DFT results

[r²SCAN] ZnAlAsS (R3m) (remark: signs depend on the cell's orientation): piezoelectric stress constant (e15) = -0.04 C/m², piezoelectric stress constant (e22) = -0.05 C/m², piezoelectric stress constant (e31) = -0.14 C/m², piezoelectric stress constant (e33) = -0.18 C/m²
[r²SCAN+rVV10] NaSnP (P6_3mc), evaluated at temperature T = 600 K: third-order anharmonic force in classically sampled thermal configurations as a percent of the harmonic force = 29, percent of heat-carrying phonon scattering due to four-phonon processes = 26, percent of lattice heat conduction due to interband phonon tunneling = 6
[HSE] BaS2O7 (P-1): high-frequency dielectric constant ε_∞ = 2.08, index of refraction (n) = 1.44, refractive index anisotropy (Δn) = 0.021, sub-bandgap reflectance = 0.033, electronic polarizability = 12.0 Å³ per formula unit
[r²SCAN with spin–orbit coupling] Bi2Sn3Te2S4 (R-3m), p-type conduction (remark: The undoped crystal's own electrons and holes change the coefficient by 10 μV/K or more up to 10¹⁹ per cm³ at 300 K, up to 10²⁰ at 600 K and up to 10²⁰ at 900 K, and the second set's often at heavier doping and lower temperature too. Those values hang on the gap, and on giving electrons and holes the same relaxation time. r2SCAN usually makes a gap too narrow. HSE06 gives these bands a gap of 0.12 eV): S (600 K, doping 1e+18 cm⁻³) = 52 μV/K, S (600 K, doping 1e+19 cm⁻³) = 94 μV/K, S (600 K, doping 1e+20 cm⁻³) = 186 μV/K, S (600 K, doping 1e+21 cm⁻³) = 58 μV/K
[r²SCAN] NaClO3 (P213): elastic tensor component C11 = 58.6 GPa, elastic tensor component C12 = 16.5 GPa, elastic tensor component C44 = 12.8 GPa; vs experimental value: C11 = 49.2 GPa (cubic, single crystal, 298 K), C12 = 14.2 GPa (cubic, single crystal, 298 K), C44 = 11.56 GPa (single crystal)
[r²SCAN] Cu2HgSiTeS3 (Cm): vibrational contribution to the free energy at 50 K = 34 meV/atom, vibrational contribution to the free energy at 100 K = 29 meV/atom, vibrational contribution to the free energy at 200 K = 8 meV/atom, vibrational contribution to the free energy at 298 K = -23 meV/atom, vibrational contribution to the free energy at 600 K = -162 meV/atom, vibrational contribution to the free energy at 1000 K = -403 meV/atom
[r²SCAN with spin–orbit coupling] SrBi2B4O10 (P-1), p-type conduction: S (300 K, doping 1e+18 cm⁻³) = 706 μV/K, S (300 K, doping 1e+19 cm⁻³) = 507 μV/K, S (300 K, doping 1e+20 cm⁻³) = 309 μV/K, S (300 K, doping 1e+21 cm⁻³) = 107 μV/K
[r²SCAN] Sr3GaN3 (P6_3/m): isochoric specific heat capacity (298 K) = 0.399 kJ/(kg K)